Ba2Bi2Sb (Imm2) by anisotropic Eliashberg theory in PBEsol → anisotropic Eliashberg Tc 5.2 K